Calculated properties

PET-MAD corrected by r2SCAN, by classical dynamics at 300 K predicts that CaHgZn$_{2}$O$_{4}$ (calcium mercury zinc oxide) (space group I$\bar{4}$2m) (temperature: 1600) has a linear thermal expansion coefficient at 300 K from molecular dynamics with a DFT-corrected potential of 6.0 ×10⁻⁶ K⁻¹.